We ran ωB97X-D3(BJ) on the gas-phase insertion SiH2Cl2 + SiH2 → SiH3SiHCl2 and found that its interatomic distance of the former Si–H bond in the product is 3.15 angstrom, its MBO of the broken Si–H bond in the product is 0.00, its Si-Si distance (new bond in the product) is 2.32 Å, its Si-Si Mayer bond order (new bond in the product) is 0.93, its Si-H distance in the product (new bond) is 1.49 angstrom and its Si–H Mayer bond order in the product (new bond) is 0.95.
When gaseous SiH(vinyl)⁺ (doublet, cation of: hydrido(vinyl)silicon) is calculated with ωB97X-D3(BJ), the distance between the central Si atom and a coordinating H atom is 1.488 angstrom, the distance between the central Si atom and a coordinating C atom is 1.792 angstrom and the angle C-Si-H is 121 degrees.
When the first transition state in the aqueous cleavage of the Si-H bond of Si(OH)F2-H by HF2⁻ (3 further explicit waters, etchant at 1 mol/L, associative path; at this point: Si-F forms) is calculated with B3LYP-D4/C-PCM, the length of the Si–H bond to the leaving group is 1.458 angstrom, the magnitude of the imaginary frequency ν‡ is 56 cm⁻¹, the bond-forming Si–F distance is 2.405 angstrom and the bond angle between the attacking and departing groups is 74 degrees.
We ran ωB97X-D3(BJ) on the transition state of the gas-phase ligand exchange SiH3N(CH3)2 + SiH3N(CH3)2 → SiH2(N(CH3)2)2 + SiH4 (reaction path with 2S+1 = 1) and found that its d(Si–H) of the breaking bond is 1.87 angstrom, its Mayer bond order of the breaking Si–H bond is 0.31, its d(Si–N) of the breaking bond is 1.94 angstrom, its Mayer bond order of the breaking Si–N bond is 0.64, its r(Si–N) for the bond being formed is 1.85 angstrom and its Mayer bond order (MBO) of the Si–N bond being formed is 0.73.
When the reactant complex of the gas-phase oxidative addition Rh(acac)(CO) + SiH2Cl2 → RhH(SiHCl2)(acac)(CO) (singlet; acac: acetylacetonate) is calculated with ωB97X-D3(BJ), the d(Si–H) for the bond broken by the reaction is 1.47 angstrom, the Mayer bond order for the silicon–hydrogen bond that undergoes cleavage in the reaction is 0.95, the d(Rh–Si) for the bond formed by the reaction is 3.37 angstrom, the Mayer bond order of the new Rh–Si bond made by the reaction is 0.00, the d(Rh–H) for the bond formed by the reaction is 3.83 angstrom and the Mayer bond order of the new Rh–H bond made by the reaction is 0.00.
When the gas-phase formation of CH3N(CH3)SiH2SiHCl2 and H2 from SiH3N(CH3)2 and SiH2Cl2 by silylation is calculated with ωB97X-D3(BJ), the r(Si–H) of the reacting bond in the first reactant is 1.49 angstrom, the Si–H Mayer bond order in the first reactant (reacting bond) is 0.95, the Si partial charge in the first reactant (Hirshfeld scheme) is 0.34 e, the length of the hydrogen–silicon bond that reacts in the second reactant is 1.47 angstrom and the H–Si Mayer bond order in the second reactant (reacting bond) is 0.94.
When the reactant complex of the gas-phase oxidative addition Mo(CH2CHCH2)Cp(CO) + SiH2Cl2 → MoH(CH2CHCH2)(SiHCl2)Cp(CO) (singlet) is calculated with ωB97X-D3(BJ), the d(Si–H) for the bond broken by the reaction is 1.47 angstrom, the Mayer bond order for the silicon–hydrogen bond that undergoes cleavage in the reaction is 0.94, the d(Mo–Si) for the bond formed by the reaction is 3.42 angstrom, the Mayer bond order of the new Mo–Si bond made by the reaction is 0.08, the d(Mo–H) for the bond formed by the reaction is 3.50 angstrom and the Mayer bond order of the new Mo–H bond made by the reaction is 0.00.
We ran B3LYP-D4/C-PCM on the first transition state in the aqueous cleavage of the Si-H bond of Si-H at a corner of a ten-atom cage cut from silicon and capped with H, as on a (111) face (a cluster model of silicon) by HF2⁻ (3 further explicit waters, etchant at 1 mol/L, associative path; at this point: Si-F forms and 2 H transfers) and found that its length of the Si–H bond to the leaving group is 1.489 angstrom, its magnitude of the imaginary frequency ν‡ is 152 cm⁻¹, its bond-forming Si–F distance is 2.148 angstrom and its bond angle between the attacking and departing groups is 82 degrees.
We ran ωB97X-D3(BJ) on the bimolecular gas-phase exchange SiBr4 + AlH(CH3)2 → SiHBr3 + Al(CH3)2Br and found that its new Si–H bond length in the first product is 1.47 angstrom, its Si–H Mayer bond order in the first product (new bond) is 0.94, its Hirshfeld charge of Si in the first product is 0.28 e, its length of the newly formed Al–Br bond in the second product is 2.27 angstrom, its MBO of the newly formed Al–Br bond in product 2 is 1.12 and its q(Al) (Hirshfeld, second product) is 0.55 e.
We ran B3LYP-D4/C-PCM on the second transition state in the aqueous cleavage of the Si-H bond of SiF3-H by F⁻ (3 further explicit waters, etchant at 1 mol/L, associative path; at this point: Si-O forms) and found that its length of the Si–H bond to the leaving group is 1.472 angstrom, its magnitude of the imaginary frequency ν‡ is 72 cm⁻¹, its bond-forming Si–O distance is 2.843 angstrom and its bond angle between the attacking and departing groups is 71 degrees.
We ran B3LYP-D4/C-PCM on the first transition state in the aqueous oxidation of the Si-H bond of Si(GeH3)(OH)2-H (a cluster model of SiGe) by HO2⁻ (3 further explicit waters, etchant at 1 mol/L, multistep oxidation; at this point: Si-O forms) and found that its length of the Si–H bond to the leaving group is 1.501 angstrom, its magnitude of the imaginary frequency ν‡ is 106 cm⁻¹, its bond-forming Si–O distance is 2.351 angstrom and its bond angle between the attacking and departing groups is 177 degrees.
We ran B3LYP-D4/C-PCM on the first transition state in the aqueous cleavage of the Si-H bond of Si(GeH3)2(SiH3)-H (a cluster model of SiGe) by HF2⁻ (3 further explicit waters, etchant at 1 mol/L, associative path; at this point: Si-F forms and 2 H transfers) and found that its length of the Si–H bond to the leaving group is 1.486 angstrom, its magnitude of the imaginary frequency ν‡ is 94 cm⁻¹, its bond-forming Si–F distance is 2.076 angstrom and its bond angle between the attacking and departing groups is 83 degrees.
When the third transition state in the aqueous cleavage of the Si-H bond of Si(GeH3)F2-H (a cluster model of SiGe) by F⁻ (3 further explicit waters, etchant at 1 mol/L, associative path; at this point: Si-F forms) is calculated with B3LYP-D4/C-PCM, the length of the Si–H bond to the leaving group is 1.487 angstrom, the magnitude of the imaginary frequency ν‡ is 135 cm⁻¹, the bond-forming Si–F distance is 2.408 angstrom and the bond angle between the attacking and departing groups is 173 degrees.
We ran B3LYP-D4/C-PCM on the first transition state in the aqueous cleavage of the Si-H bond of Si(SiH3)F2-H (a cluster model of silicon) by HF2⁻ (3 further explicit waters, etchant at 1 mol/L, associative path; at this point: Si-F forms) and found that its length of the Si–H bond to the leaving group is 1.468 angstrom, its magnitude of the imaginary frequency ν‡ is 73 cm⁻¹, its bond-forming Si–F distance is 2.278 angstrom and its bond angle between the attacking and departing groups is 79 degrees.
We ran B3LYP-D4/C-PCM on the first transition state in the aqueous cleavage of the Si-H bond of Si(OH)2F-H by OH⁻ (3 further explicit waters, etchant at 1 mol/L, associative path; at this point: Si-O forms) and found that its length of the Si–H bond to the leaving group is 1.465 angstrom, its magnitude of the imaginary frequency ν‡ is 84 cm⁻¹, its bond-forming Si–O distance is 2.817 angstrom and its bond angle between the attacking and departing groups is 71 degrees.
When gaseous SiHFBrI⁺ (doublet, cation of: bromofluoroiodosilane) is calculated with ωB97X-D3(BJ), the Si–H distance is 1.459 angstrom, the Si–F distance is 1.561 angstrom, the Si–Br distance is 2.189 angstrom, the Si–I distance is 2.462 angstrom, the angle Br-Si-F is 114 degrees and the angle Br-Si-H is 117 degrees.